orthorhombic BiAsS3 (Pmn2_1)
functional: r2SCAN+D3(BJ)
remark: doubtful: the cell and its end members may not have kept one structure
mixing energy relative to As2S3 and Bi2S3 in the Pnma structure: 47.30 meV per atom